{"compound": "an extra Co atom in amorphous As2Se3", "system": "charge +2, mean over cells' lowest sites", "method": "r2SCAN", "remark": "this method missed its lab check; a learned potential made the glass; the guest binds to a flaw of the glass in some cells", "distance from Co to its nearest atom [Å]": 2.34}
{"compound": "interstitial Co in amorphous Al2SiO5", "system": "charge +1, mean over cells' lowest sites", "method": "r2SCAN", "remark": "this method missed its lab check; a learned potential made the glass", "distance from Co to its nearest atom [Å]": 2.01}
{"compound": "interstitial Co in amorphous AlN", "system": "charge -1, mean over cells' lowest sites", "method": "r2SCAN", "remark": "this method missed its lab check; a learned potential made the glass", "distance from Co to its nearest atom [Å]": 2.03}